Simulation summary

crystal & case & method & d(Ru–N) of the new bond in the first product [Å] & MBO of the newly formed Ru–N bond in product 1 & Hirshfeld atomic charge of ruthenium in product 1 [e] & d(Si–C) of the new bond in the second product [Å] & Mayer's bond order for the new silicon-carbon bond in the second-listed product & Si Hirshfeld charge (product 2) [e] \\
\hline
gas-phase reaction Ru(EtCp)(dmpd) + Si(NH2)4 → Ru(EtCp)(NH2) + Si(NH2)3(CH(C(CH2)(CH3))2) & second reactant: a molecular model of an amino group; surface modeled: silicon nitride; dmpd: 2,4-dimethylpentadienyl & ωB97X-D3(BJ) & 1.91 & 0.88 & 0.33 & 1.90 & 0.94 & 0.45 \\